Computed values

LAK ΔSCF on r²SCAN geometries predicts that an O atom (of a hydroxyl; neighbours Zn at 1.98 Å (which has 3 O), In at 2.18 Å (5 O), Zn at 2.21 Å (5 O); H at 1.012 Å; 1.01 Å from the defect) at an O vacancy holding two H (charge +2; as one H on metal and a hydroxyl; the missing O was bonded to 1 In and 3 Zn; nearest metals Zn at 1.9 Å, Zn at 1.9 Å, In at 2.4 Å, Zn at 2.5 Å and Zn at 3.0 Å) in a-InZnO (In:Zn = 1:3) (remark: a learned potential made the glass; without the cell's charged background, about 0.2 eV higher per unit of positive charge) has an O 1s BE shift vs. mean O BE of the defect-free film of 1.45 eV. harmonic transition-state theory on RPBE//rev-vdW-DF2 gives the reaction SiH2N(CH3)2* → N(CH3)2* + SiH2* on Si-terminated MnP-type RhSi(011) (axes b < a < c) a log₁₀ of the forward rate constant k_f (s⁻¹) at 200 °C of 8.3, a log₁₀ of the forward rate constant k_f (s⁻¹) at 300 °C of 9.3, a log₁₀ of the forward rate constant k_f (s⁻¹) at 400 °C of 9.9 and a 300 °C reverse rate constant per site at unit coverages, log10(k/s⁻¹) of 10.1.